Calculated properties

YAgTiS4 (Imma) by PET-OMat-S (machine-learned potential) => formation energy -1.3 eV/atom
MgHfBi (I4/mmm) by MACE-MPA-0 (machine-learned potential) => formation energy -0.2 eV/atom
Ta3VW2 (P4/mmm) by PET-OMat-S (machine-learned potential) => formation energy 0.0 eV/atom
La8Te3S9 (C2) by HSE06 => formation energy -2.2 eV/atom
ZrAu (P4/nmm) by r2SCAN => formation energy -0.6 eV/atom
Nb2Ir9Rh (P4/mmm) by vdW-DF3-opt1 (remark: doubtful: it includes the strain energy of another functional's geometry) => formation energy -0.4 eV/atom
Pt2SeS (P42) by PBEsol => formation energy -0.3 eV/atom
In5Sn6 (C2/m) by LDA (remark: doubtful: it includes the strain energy of another functional's geometry) => formation energy 0.1 eV/atom
BaSrSi (Pnma) by PET-OMat-S+D3(BJ) (machine-learned potential) => formation energy -0.4 eV/atom
ScSiSe3 (R-3), sheet, 1 layer by r2SCAN (remark: doubtful: it includes the strain energy of another functional's geometry) => formation energy -1.2 eV/atom
Ta2MoO6 (P42/mnm) by PBEsol => formation energy -2.5 eV/atom
Zr8Ir3Rh3Co2 (Cm) by SevenNet-l3i5 (machine-learned potential) => formation energy -0.7 eV/atom
Ni3PtO8 (P-3m1) by rev-vdW-DF2 => formation energy -0.8 eV/atom
Zr4NiPd3Bi4 (Fmm2) by r²SCAN+D3(BJ) => formation energy -0.5 eV/atom
CaNb3O8 (Cm) by mBEEF (remark: doubtful: it includes the strain energy of another functional's geometry) => formation energy -3.0 eV/atom
TiV2Ge2 (P4/mbm) by PET-OMat-S (machine-learned potential) => formation energy -0.4 eV/atom